{"compound": "Sn on Zr's site in amorphous Ni50Zr50", "system": "mean over sites", "method": "RPBE on r2SCAN geometries", "remark": "the same calculation in r2SCAN missed its lab check; a learned potential made the glass; only 2 sites gave a value; sites were chosen for an easy hop of the host's atom", "activation energy of the vacancy hop relative to that of Zr itself (difference in barriers minus vacancy binding) [eV]": 0.06}